Simulation summary

Ba2SnSiS6 in C2 by WC => V/N 26.0 A^3/atom